Simulation summary

crystal	space group	system	functional	remark	result
gallium(II) sulfide (GaS)	-	two-dimensional crystal, uniaxial ΔL/L0 = +1.5% along the in-plane direction orthogonal to a shortest lattice vector	PBE+D4	-	strain energy 1.641 meV/atom; uniaxial stress (tension positive) 1.233 N/m
strontium gallium tantalate (Sr2GaTaO6)	I4/m, tetragonal	uniaxial strain ∥ [001]: -3%, transverse dimensions constant	PBEsol	-	strain energy 11.79 meV/atom; σ (uniaxial, tension positive) -10.49 GPa
indium bismuthide (InBi)	Pmmn, orthorhombic	(001) biaxial strain, ε∥ = -3%, ε⊥ = 0	RPBE+D3	doubtful: it includes the strain energy of another functional's geometry	strain energy 60.12 meV/atom
Heusler Rh2CuSn	-	biaxial ε∥ = +2.4%, (001) plane	MACE-MPA-0 (machine-learned potential)	-	strain energy 6.621 meV/atom; average in-plane stress (tensile positive) 3.187 GPa
ordered In0.25Ga0.75P	R3m, rhombohedral	biaxial ε∥ = -3%, (0001) plane	PET-OMAD-S (machine-learned potential)	-	strain energy 20.13 meV/atom; average in-plane stress (tensile positive) -5.245 GPa
GeSiO4	Cmmm	+1% uniaxial strain along [100]	PET-OMat-S+D3(BJ) (machine-learned potential)	-	strain energy 1.251 meV/atom; σ (uniaxial, tension positive) 4.507 GPa
ordered W0.25Mo0.75Te2	Imm2, orthorhombic	uniaxial strain ∥ [010]: +2.4%, transverse dimensions constant	rev-vdW-DF2	-	strain energy 1.652 meV/atom; σ (uniaxial, tension positive) 0.902 GPa
GaB5As6	Pmm2	-1% uniaxial strain along [001]	r2SCAN	-	strain energy 1.059 meV/atom; σ (uniaxial, tension positive) -2.169 GPa
Ti5C2N3	C2/m, monoclinic	biaxial ε∥ = +1.5%, (001) plane	GFN1-xTB (tight binding)	-	strain energy 6.005 meV/atom; average in-plane stress (tensile positive) 6.336 GPa
Sc3Zn2CdGa3O12	Cm	-3% uniaxial strain along [010], other dimensions held	PBEsol	-	strain energy 8.970 meV/atom; σ (uniaxial, tension positive) -8.026 GPa
Sr6Ru2ZnO12	C2/m, monoclinic	biaxial ε∥ = +1.2%, (001) plane	PBEsol	-	strain energy 2.403 meV/atom; average in-plane stress (tensile positive) 2.483 GPa
bismuth oxyselenide (Bi2O2Se)	I4/mmm, tetragonal	biaxial ε∥ = +1.2%, (110) plane	PET-OMAD-S (machine-learned potential)	-	strain energy 2.415 meV/atom; average in-plane stress (tensile positive) 1.729 GPa